{"compound": "HfZr₂O₆", "space_group": "Cm, no. 8", "method": "TASK", "calculated bandgap energy [eV]": 5.2}
{"compound": "B₅PAs₂Sb₂", "space_group": "Imm2, no. 44", "method": "vdW-DF2", "m_h* (harmonic average over directions) [m_e]": 0.250}
{"compound": "CaYAuAg", "space_group": "F4̄3m, no. 216", "method": "HSE06", "density of electronic states g(E) within roughly 0.2 eV on either side of the Fermi level [states/eV per atom]": 0.663, "mean Fermi speed [10⁵ m/s]": 6.405, "Hill-averaged shear modulus G_H [GPa]": 25.91, "Young's modulus E in the Hill approximation [GPa]": 68.12, "single-crystal elastic constant C11 [GPa]": 91.40, "single-crystal elastic constant C12 [GPa]": 46.14}
{"compound": "NaBeP", "space_group": "P4/nmm", "method": "mBEEF", "calculated bandgap energy [eV]": 2.1}
{"compound": "Ta₄CN₃", "space_group": "Pmm2, no. 25", "method": "MACE-MPA-0 (machine-learned potential)", "Hill-averaged shear modulus G_H [GPa]": 149.0, "Young's modulus E in the Hill approximation [GPa]": 393.6, "ν_H": 0.321, "longitudinal sound speed in the polycrystalline material [km/s]": 6.213, "v_t (polycrystal) [km/s]": 3.191, "Debye temperature from elastic constants [K]": 478.0}
{"compound": "CaTl₂Te₄", "space_group": "Cccm, no. 66", "system": "in the CaIn₂Te₄ lattice", "method": "HSE06", "calculated minimum vertical band gap [eV]": 0.590}
{"compound": "LaMnSbO₆", "space_group": "P312, no. 149", "system": "-3% (101̄0) biaxial strain, out-of-plane dimension fixed", "method": "MACE-MPA-0 (machine-learned potential)", "softest optical mode frequency at q = 0 (negative if unstable) [cm⁻¹]": 103.3}
{"compound": "Sr₂MgO₂ClBr", "space_group": "I4mm, no. 107", "method": "MACE-MPA-0 (machine-learned potential)", "average volume per atom [A^3/atom]": 20}
{"compound": "LaIn4AgS8", "space_group": "R3m", "method": "PBEsol", "average volume per atom [A^3/atom]": 24}
{"compound": "Hf₄GaPbAs₆", "space_group": "I4̄2m, no. 121", "method": "PET-OMat-S (machine-learned potential)", "softest optical mode frequency at q = 0 (negative if unstable) [cm⁻¹]": 52.05}
{"compound": "TaSnSe2", "space_group": "P-6m2", "method": "PBEsol", "single-crystal elastic constant C13 [GPa]": 24.51, "single-crystal elastic constant C33 [GPa]": 177.8, "single-crystal elastic constant C44 [GPa]": 5.72, "isotropically averaged Drude plasma energy [eV]": 4.008, "ab-plane unscreened plasma frequency [eV]": 4.657, "c-axis Drude plasma frequency [eV]": 2.192}
{"compound": "ordered Sn₀.₅Si₀.₅P", "space_group": "I4̄2d, no. 122", "method": "LAK", "density of electronic states g(E) within roughly 0.2 eV on either side of the Fermi level [states/eV per atom]": 0.087}
{"compound": "TaV5Rh2", "space_group": "P-4m2", "method": "HSE06", "calculated bandgap energy [eV]": 0.0}
{"compound": "Cu₂GaBTe₄", "space_group": "I4̄, no. 82", "method": "PBEsol", "remark": "without LO-TO splitting", "top zone-centre optical mode [cm⁻¹]": 491}
{"compound": "TiMo₅", "space_group": "C2/m, no. 12", "method": "SOGGA11", "average volume per atom [A^3/atom]": 16}
{"compound": "LaScO₂S", "space_group": "P4mm, no. 99", "method": "TASK", "m_h* (harmonic average over directions) [m_e]": 0.960}